{"formula": "Sn(NMe2)4 adsorbed on bare C54-TiSi2(001)", "case": "coverage 0.64 per nm², reacted: split into SnC2H6N (on Si and Ti), 2 × C2H6N (on Ti) and C2H6N (on Si), 3 Sn-N bonds opened", "xc": "rev-vdW-DF2", "remark": "not checked against measurements; the thin slab distorts; the surface is metastable, as it has a lower form; other products may be lower", "energy of reactive adsorption from the gas phase, negative for exothermic adsorption [eV]": -4.88}
{"formula": "atomic H adsorbed on GaAs(100)-(2×2), ending in As dimers with one H each", "case": "coverage 0.78 per nm², reacted: H2 (with H from the surface, unbound)", "xc": "rev-vdW-DF2//r²SCAN+rVV10", "remark": "not checked against measurements; other products may be lower", "energy of reactive adsorption from the gas phase, negative for exothermic adsorption [eV]": -1.78}
{"formula": "SiHMe3 adsorbed on bare monoclinic ZrO2(-111)", "case": "coverage 0.75 per nm², reacted: split into SiC3H9 (on O) and H (on Zr), 1 Si-H bond opened", "xc": "r²SCAN+rVV10", "remark": "not checked against measurements; other products may be lower", "energy of reactive adsorption from the gas phase, negative for exothermic adsorption [eV]": -1.43}
{"formula": "adsorbed NH₂ on amorphous HfO₂ at an OH coverage of 6.7 groups per nm²", "case": "coverage 0.84 per nm², reacted: NH3 (with H from the surface, on Hf)", "xc": "rev-vdW-DF2//r²SCAN+rVV10", "remark": "not checked against measurements; one small patch, and a learned potential made the glass; other products may be lower", "energy of reactive adsorption from the gas phase, negative for exothermic adsorption [eV]": -1.25}